DFT results

rVV10 run on C₄H₆O₂Se₂ (P-1, no. 2) finished: formation energy = -0.36 eV per atom
r2SCAN meta-GGA run on Ga₄NP₂As (P3m1, no. 156) finished: formation energy = -0.32 eV per atom